Simulation summary

Formula & Space group & System & Method & Remark & Result \\
\hline
Ru$_{2}$Al$_{3}$ & I4/mmm & vacancy-mediated migration of indium, on Ru's site, paired with a vacancy of Ru & r2SCAN & not checked against measurements & solute–vacancy binding energy (positive = attractive) 0.36 eV \\
substrate-free HfO$_{2}$ film 8 cation layers thick, cut parallel to the (101) plane of the non-polar Pbcn crystal & - & indexed on a 4.9 × 5.7 × 5.2 Å cell, with 3 H2O taken up on each face per 41 Å² cell & r2SCAN+rVV10 & this method missed its lab check; the bare film is only metastable & mean H$_{2}$O uptake energy per molecule, relative to the adsorbate-free film (negative if downhill) -1.695 eV \\
sapphire (aluminum oxide) & - & $\mathrm{Hf_{Al}}$–$\mathrm{Ca_{Al}}$ pair, charge +2, spin 1, about C1 symmetry, nucleus: O with 3 Al at 1.86 to 1.93 Å and 1 Ca at 2.14 Å, 2.14 Å from the atom with the most spin & HSE06 & - & ¹⁷O hyperfine coupling (A$_{xx}$ + A$_{yy}$ + A$_{zz}$)/3 -32.9 MHz; uniaxial hyperfine constant b of the oxygen-17 nucleus (A∥ = a + 2b) -33.0 MHz; e²qQ/h for ¹⁷O -6.05 MHz; η 0.28; spin density integrated over the atom's Voronoi cell 0.393 electrons; site-projected net spin of s character (PAW sphere) 0.011 electrons \\
wurtzite aluminum nitride & P6$_{3}$mc & $\mathrm{V_{N}}$–$\mathrm{C_{N}}$ pair, charge +2, Cs symmetry, local vibrational mode: the only one & PBEsol at r2SCAN's lattice & may lie within the host's longitudinal optical band & ω$_{harm}$ 900 1/cm \\
amorphous Ga-Zn oxide (Ga:Zn = 1:1) & - & O atom (bonded to 3 Ga; 3.06 Å from the defect) at an O vacancy with one H 2.8 Å away (charge -1; as H on metal; the missing O was bonded to 2 Ga and 1 Zn; the metals nearest to the vacant site are Ga at 1.5 Å, Zn at 1.9 Å, Ga at 2.1 Å, Zn at 3.3 Å and Ga at 3.4 Å) & r2SCAN & such values missed their lab check; a learned potential made the glass; metals trap two of the electrons; the sign means little, as η is near 1 & ¹⁷O QCC (C_Q) -4.78 MHz; quadrupole asymmetry parameter η 0.97 \\
a-InZnO (In:Zn = 1:1) & - & metal with a share of the trapped electrons at an O vacancy (charge 0) & HSE06 ΔSCF on r2SCAN geometries & not checked against measurements; a learned potential made the glass; some sites may ionize in a larger cell; some sites include a lasting rearrangement of the glass & Zn 2p ⟨ΔE$_{b}$⟩ over 10 Zn sites (zero at the mean Zn binding energy of the film without defects) 0.16 eV; lowest Zn 2p chemical shift from the mean zinc binding energy in the defect-free film (10 sites where the atom is zinc) -0.21 eV; Zn 2p BE shift vs. the defect-free film's Zn mean (highest of 10 sites occupied by Zn) 0.50 eV; Zn 2p XPS BE shift variability between sites where the probed atom is Zn (1 SD, n = 10) 0.23 eV \\
Ge4Se3S & P-1 & Bi on Se's site, an ordered alloy, on the 2i site with 3 Ge neighbours at a mean 2.57 Å & HSE06 & a charge may not be stable; not checked against measurements & highest stable defect charge state 1 e; minimum stable charge q$_{min}$ -1 e \\
reaction Al(C2H5)3Cl* + TiCpCl2* → Ti(C2H5)CpCl2* + Al(C2H5)2Cl* on Al-terminated Al3Ti(110) & - & - & rev-vdW-DF2 & this method missed its lab check; only an estimate, as no saddle converged & E$_{act}$ vs. separately adsorbed reactants 1.67 eV \\
Ni$_{2}$Al$_{3}$ & P-3m1 & vacancy-mediated migration of beryllium, on Al's site, paired with a vacancy of Al & optB86b-vdW on r2SCAN geometries & the same calculation in r2SCAN missed its lab check; an upper bound & extrinsic diffusion activation energy (fixed vacancy concentration) 0.92 eV \\
an extra Sn atom in amorphous Ru72B28 & - & relaxed from the largest voids, mean over sites & r2SCAN & a learned potential made the glass & electrons lost by Sn at the lowest-barrier hop's transition state (Bader analysis) 0.69 e; atoms-in-molecules (AIM) volume of Sn at the saddle of the easiest diffusion jump 15.2 Å^3; magnetic moment of Sn at the saddle point of the lowest-barrier hop 0 μB; nearest-neighbor distance of Sn at the saddle point of the lowest-barrier hop 2.50 Å \\
molybdenum monocarbide & P-6m2 & point defect $\mathrm{Pd_{Mo}}$ & r2SCAN & not checked against measurements & dissolution energy of Pd with elemental bulk Pd and Mo as reference states 3.30 eV \\
fragmentation of cyclo[CH(SiI)CHCHCHCH] into Cp and SiI (all species adsorbed) on the (210) plane of HfSi (Si termination, axes ordered b < c < a) & - & - & optB88-vdW//rev-vdW-DF2 & the same calculation in rev-vdW-DF2 missed its lab check; the saddle has no imaginary mode on a rigid slab & barrier height from the adsorbed reactant to the transition state 0.52 eV \\
O_i in amorphous Ga$_{2}$O$_{3}$ & - & at a site where it rests at charge 0 as a peroxide ion, with O bonded to Ga at 1.93 Å, Ga at 1.95 Å, and O bonded to Ga at 1.93 Å & HSE06 & a learned potential made the glass; not checked against measurements, and a related check on crystals missed; one site in one model; includes a lasting rearrangement of the glass & (0/2-) thermodynamic transition level above the valence band edge 2.05 eV \\
c-indium(III) oxide & - & $\mathrm{Zn_{In}}$–$\mathrm{Sn_{In}}$ pair, charge 0, on the In site with 6 O at 2.13 to 2.23 Å and the In site with 6 O at 2.18 Å, atom: Zn with 6 O at 2.05 to 2.41 Å, part of the defect & r2SCAN ΔSCF & such values missed their lab check, which had only other elements & Zn 2p BE shift referenced to the zinc-on-indium defect with charge -1 0.51 eV; initial-state contribution to the Zn 2p core-level shift relative to substitutional Zn on the In site in charge state -1 0.54 eV; final-state component of the Zn 2p CLS (vs. Zn_In with q = -1) -0.03 eV \\
uncovered monoclinic ZrO$_{2}$ (-111) & - & reaction Zr* + 4 CH3COOH(g) → Zr vacancy holding 4 H + Zr(CH3COO)4(g) at a top Zr atom (originally bonded to 6 O), 1.33 nm² cell & ωB97M-V//r2SCAN+rVV10 & r2SCAN+rVV10 missed its lab check on which materials etch & ΔE$_{rxn}$ per atom removed (overall reaction) -1.95 eV \\
intergranular diffusion of fluorine along the Σ3(112)[1-10] symmetrical tilt boundary of bcc molybdenum & - & - & r2SCAN & this method missed its lab check & Q = E$_{f}$ + E$_{m}$ along [1-10] (E$_{f}$ = 0 if no defect must form) 0.86 eV; Q = E$_{f}$ + E$_{m}$ along [11-1] (E$_{f}$ = 0 if no defect must form) 1.01 eV; activation energy in the easiest direction minus the bulk value 0.29 eV; activation energy in the easiest direction minus the bulk value, plus the segregation energy -0.69 eV \\